DFT results

| formula | case | functional | remark | result |
|---|---|---|---|---|
| V_O near the a-Al2O3/a-InGa3Zn2O8 interface | at a depth of 0.7 Å in amorphous Al2O3 from interface 1 | DFT-r2SCAN | one site in one model; one charge is only metastable; includes a wider rearrangement of the stack; an unsure charge correction; a lower structure may be missing; the same calculation in HSE06 missed its lab check | transition level above valence band of amorphous InGa3Zn2O8 (+2/+1) 3.73 eV; transition level above valence band of amorphous InGa3Zn2O8 (+2/0) 3.09 eV |
| nitrogen on the oxygen site near the interface of a-HfO2 on a-InGa3Zn2O8 | 2.3 Å from interface 1 in a-InGa3Zn2O8, coordinated by 2 Ga and 1 In | HISS | one site in one model; the glass itself may hold the carrier; includes a wider rearrangement of the stack; not converged with the cell's size; the same calculation in HSE06 missed its lab check | transition level above valence band of amorphous InGa3Zn2O8 (0/-1) 3.49 eV |